r2SCAN run on gallium indium antimonide Ga₆InSb₇ (R3m) (remark: doubtful: it includes the strain energy of another functional's geometry) finished: heat of formation = -0.21 eV/atom
HSEsol run on ordered Ba₀.₅Ca₀.₅TiO₃ (Fm3̄m) finished: computed minimum direct band gap = 3.281 eV